Calculated properties

RhAu (space group P4/mmm)
functional: RPA@PBEsol
remark: doubtful: it includes the strain energy of another functional's geometry
ΔE_mix vs. Fm-3m Au and Fm-3m Rh: 247.7 meV atom⁻¹